Calculated properties

With r²SCAN, we obtain for the (305) symmetric tilt boundary with tilt axis [010] in C11b MoSi2 (remark: a lower structure may exist) a nearest-neighbor Mo-Mo distance (shortest) of 3.02 Å, a shortest Mo–Si interatomic distance of 2.44 Å and a nearest-neighbor Si-Si distance (shortest) of 2.24 Å.
Calculations on molybdenum (Mo) (space group No. 229) ([210] tensile deformation with full transverse and shear relaxation) with r²SCAN yield a shortest Mo–Mo bond length at peak stress among bonds present in the unstrained crystal of 2.65 Å and a maximum Mo-Mo distance at maximum stress among pairs that are neighbors at zero strain of 3.45 Å.
With r²SCAN, we obtain for a twin boundary on the (11-20) plane of WC-type MoP a nearest-neighbor Mo-Mo distance (shortest) of 2.96 Å, a shortest Mo–P interatomic distance of 2.36 Å and a nearest-neighbor P-P distance (shortest) of 3.18 Å.